According to RPBE//r2SCAN+rVV10, the reaction N-GaMe2* + NH3 + NH3 → N-GaMe(NH2)* + CH4 + NH3 (co-reactant's ligand exchange; following N-H* + GaMe3 → N-GaMe2* + CH4; the grafted Ga is bonded to one N and one NH2 of the surface) on (0001)-oriented beta-Si3N4 with surface concentrations of 6.0 NH2/nm2 and 6.0 NH/nm2 (in-plane supercell area of 1.50 nm²) (remark: not checked against measurements) has a co-adsorption energy of both molecules before reaction (negative if bound) of -0.20 eV, a reaction energy (from the separated reactants to the separated products, at the best site found) of -0.82 eV and a reaction energy (from the separated reactants to the adsorbed products, before desorption) of -0.71 eV.